First-principles data

According to r2SCAN, Na4Al3GaP4H4 (Cm) has a mean distance from Al to its nearest neighbour of 1.662 Å and a mean distance from Ga to its nearest neighbour of 1.638 Å.
According to HSE06, Al2Ga3NP4 (C2) has a mean distance from Al to its nearest neighbour of 1.916 Å and a mean distance from Ga to its nearest neighbour of 2.131 Å.
At the r2SCAN level, In4Al3GaN2As6 (Cm) shows a mean distance from Al to its nearest neighbour of 1.902 Å and a mean distance from Ga to its nearest neighbour of 2.006 Å.
At the r2SCAN level, CeNiAl3Si (Cm) shows a mean distance from Al to its nearest neighbour of 2.428 Å and a mean distance from Si to its nearest neighbour of 2.559 Å.
At the r2SCAN level, AlIn4NAs3Sb (Cm) shows a mean distance from Al to its nearest neighbour of 2.191 Å and a mean distance from In to its nearest neighbour of 2.408 Å.
According to r2SCAN, Al5NAs3Sb (Cm) has a mean distance from Al to its nearest neighbour of 2.164 Å.
At the r2SCAN level, Ba4AlInSn2As2 (Pm) shows a mean distance from Al to its nearest neighbour of 2.383 Å and a mean distance from In to its nearest neighbour of 2.572 Å.